DFT results

LaMn4Al8 in No. 12, Ge atom occupying an Al lattice site (Ge_Al) (10-fold site), 1 in 16
functional: HSE12s
remark: not the ground state
density of states within about 0.4 eV of the Fermi level: 0.338 states/eV per atom
spin polarisation near the Fermi level: -25.02 %
net spin moment of the cell: 30.56 μB
largest spin moment on one atom: 4.245 μB

Pd12InSb3 in No. 123, Sn atom occupying a Sb lattice site (Sn_Sb) (site 1 of 2), 1 in 6
functional: DFT-r2SCAN
density of states within about 0.4 eV of the Fermi level: 0.380 states/eV per atom

HfZr5AlAs2 in No. 38
functional: DFT-PBEsol
density of states within about 0.4 eV of the Fermi level: 0.540 states/eV per atom
shear modulus (Hill average): 66.91 GPa
Young's modulus (Hill average): 171.0 GPa
highest zone-centre vibration of the computed cell: 423.5 cm⁻¹
energy of mixing from Zr6AlAs2 and Hf6AlAs2 in the P-62m structure: 13.99 meV/atom
Poisson's ratio (Hill average): 0.278

Zr5N5O2 in No. 12, neutral N vacancy defect (Vac_N) (4-fold site), 36-atom cell
functional: DFT-r2SCAN
density of states within about 0.4 eV of the Fermi level: 0.154 states/eV per atom